Simulation summary

Crystal	Space group	Functional	Result	measured
W5O11(PO4)2	P21, No. 4	r2SCAN+U	density 5.94 g/cm³	-
CaMg5Se6	C2/m, No. 12	r2SCAN meta-GGA	nearest neighbours (Mg–Se) 2.67 Å; nearest neighbours (Ca–Se) 2.87 Å	-
Sc2MnZn3	P63/mmc, No. 194	r2SCAN meta-GGA	states at the Fermi level per eV per atom of its element (Sc 3d) 1.10; states at the Fermi level per eV per atom of its element (Mn 3d) 0.58; states at the Fermi level per eV per atom of its element (Zn 3d) 0.015	-
Cs2Pb2PaS6	C2/m, No. 12	r2SCAN+rVV10	mean Bader charge (Cs) 0.82 e; mean Bader charge (Pb) 1.11 e; mean Bader charge (Pa) 2.34 e; mean Bader charge (S) -1.03 e	-
CoRh3	Imm2, No. 44	r2SCAN meta-GGA	magnetisation 0.81 T; spin polarisation at Fermi level -5 %	-
CeAc(BO3)2	C2/c	r2SCAN+U	magnetisation 0.087 T	-
Ba3PbRhO6	R-3c	r2SCAN meta-GGA	magnetic moment 0.0 μB per atom	-
GeNbS2	P63/mmc, No. 194	r2SCAN meta-GGA	unscreened plasma energy of free electrons 3.97 eV; least unscreened plasma energy over polarisations 2.24 eV; sunlight absorbed by an opaque piece 53 %; daylight through a 10 nm film 35 %; width of hyperbolic range 0.31 eV; mean interband ε2 from 800 to 2500 nm 13	-
CaNb10O18	Pc, No. 7	r2SCAN meta-GGA	field gradient Vzz (Ca) -2.46 ×10²¹ V/m²; field gradient's asymmetry (Ca) 0.35; quadrupole coupling size (Ca) 2.43 MHz; highest NQR line (Ca) 0.514 MHz	-
manganese dibromide	R-3m, No. 166	r2SCAN+U+rVV10	shear modulus 11.8 GPa; Young's modulus 30.1 GPa; Poisson ratio 0.27; density 4.41 g/cm³; hydrostatic bulk modulus 19.9 GPa; universal anisotropy index 2.3	MnBr2 (CdI2 type, P-3m1): density = 4.385 g/cm³ (298 K, pycnometry in toluene); MnBr2 (P-3m1): bulk modulus = 18.7 GPa
Y5Te6	C2/m, No. 12	r2SCAN+rVV10	nearest neighbours (Y–Te) 3.04 Å	-
CaSc3Pd4	R-3m, No. 166	r2SCAN meta-GGA	field gradient Vzz (Ca) -0.39 ×10²¹ V/m²; field gradient's asymmetry (Ca) 0.00; quadrupole coupling size (Ca) 0.381 MHz; highest NQR line (Ca) 0.082 MHz	-
SrNi2Ir	R-3m, No. 166	r2SCAN meta-GGA	mean Bader charge (Sr) 1.40 e; mean Bader charge (Ni) -0.21 e; mean Bader charge (Ir) -0.98 e	-
Mn3Ru3ZnP4	P-6m2, No. 187	r2SCAN meta-GGA	magnetic moment 0.0 μB per atom	-
Ir4Pt	Immm, No. 71	r2SCAN meta-GGA	colour CIELAB (L*) 89; colour CIELAB (a*) 0.00; colour CIELAB (b*) 0.00; colour CIELAB (C*) 0.00	-
BaIn2P2	P21/m, No. 11	r2SCAN+rVV10	bulk over shear modulus 1.59; longitudinal sound speed 4.06 km/s; transverse sound speed 2.38 km/s; mean sound speed 2.63 km/s; Debye temperature 261 K; minimum lattice thermal conductivity 0.54 W/(m K)	-
ZnInAlF6	Imma, No. 74	r2SCAN meta-GGA	electron density of states mass 2.4 m_e; effective density of conduction states at 300 K 9.4e+19 per cm³; distance to the next conduction band 0.67 eV; hole mass 8.7 m_e; hole density of states mass 12 m_e; effective density of valence states at 300 K 1.1e+21 per cm³	-
Ca2NAt	R-3m, No. 166	r2SCAN shifted to the HSE06 gap	computed onset above band gap 0.15 eV; onset of direct absorption at 10 per μm 3.38 eV; direct absorption at 589 nm 0.00 per μm; efficiency of an ideal solar cell 0.5 μm thick by direct absorption 8.9 %	-
Sr2CdBiSb	Cmc21, No. 36	r2SCAN+rVV10 shifted to the HSE06 gap	refractive index at 589 nm (along a) 4.39; refractive index at 589 nm (along b) 4.13; refractive index at 589 nm (along c) 3.94	-
indium trinitrate	Cc, No. 9	r2SCAN meta-GGA	formation energy -0.5 eV per atom	In(NO3)3 (phase not stated): formation enthalpy = -632 kJ/mol, or -0.504 eV/atom (298.15 K)
BaInBi2	P4/nmm	r2SCAN+rVV10	electrons per atom (filled shells, Ba 5p) 6.0; band centre from the Fermi level (filled shells, Ba 5p) -14.18 eV; electrons per atom (filled shells, In 5s) 1.4; band centre from the Fermi level (filled shells, In 5s) -5.37 eV; electrons per atom (filled shells, In 5p) 1.9; electrons per atom (filled shells, Bi 6s) 1.8	-
Ca2FeIrO6	C2/m, No. 12	HSE06 hybrid DFT	sizes of the largest moments within atomic spheres (Fe) 4.01 μB; sizes of the largest moments within atomic spheres (Ir) 0.97 μB; sizes of the largest moments within atomic spheres (O) 0.22 μB	-
Hf3ZrC2S2	P3m1, No. 156	r2SCAN meta-GGA	bulk modulus 181 GPa	-
Ba4SrIn	P4/mmm, No. 123	r2SCAN meta-GGA	log moment slope with log volume -0.15; hydrostatic bulk modulus 11.9 GPa	-
Na4Sm3BiSe8	R-3m, No. 166	r2SCAN+rVV10	hole mass (in the ab plane) 0.89 m_e; hole mass (along c) 2.1 m_e	-
Y2Co3Al	P63/mmc	r2SCAN meta-GGA	reflectance (450 nm) 57 %; reflectance (550 nm) 56 %; reflectance (633 nm) 58 %; reflectance (650 nm) 58 %	-
SrPd3Sb	Imma, No. 74	r2SCAN meta-GGA	permittivity at 633 nm (ε1) -1.2; permittivity at 633 nm (ε2) 16	-
RbHo(SeO4)2	P-3, No. 147	r2SCAN shifted to the HSE06 gap	refractive index at 589 nm (across c) 1.63; refractive index at 589 nm (along c) 1.65	-
Cs2TlZrOF5	I4mm, No. 107	r2SCAN shifted to the HSE06 gap	refractive index at long wavelengths 1.66; electronic permittivity 2.75; refractive index at 589 nm 1.68; birefringence at long wavelengths 0.101; birefringence at 589 nm 0.111; Abbe number 40	-
Fe2SbCl8	C2/m, No. 12	r2SCAN+U+rVV10 shifted to the HSE06 gap	refractive index at long wavelengths 3.26; electronic permittivity 10.6; refractive index at 589 nm 1.96; birefringence at long wavelengths 2.849; birefringence at 589 nm 0.499; onset of direct absorption at 1 per μm 0.45 eV	-
LuTiO3	Pnma, No. 62	r2SCAN+U	Curie temperature 58 K; mean field temperature 81 K; Curie Weiss temperature 81 K; magnon bandwidth 81 meV; spin wave stiffness 102 meV Å²; exchange stiffness 0.72 pJ/m	-
Co2Pd	I4/mmm	r2SCAN meta-GGA	unscreened plasma energy of free electrons 6.95 eV; least unscreened plasma energy over polarisations 6.55 eV; plasmonic quality −ε1/ε2 at 633 nm 0.83; sunlight absorbed by an opaque piece 27 %; daylight through a 10 nm film 20 %; width of hyperbolic range 0.00 eV	-